## Si-I, Rh_{Si} center
r2SCAN with HSE06 band edges results
remark: not converged with the cell's size; less sure for a partly filled d or f shell; a charge may not be stable
acceptor ionization energy (0/-1): 1.09 eV
E_CBM - E(0/-1): 0.05 eV
lab value: Si (Fd-3m): defect level below the conduction band = 0.31 eV (for Rh, acceptor, substitutional)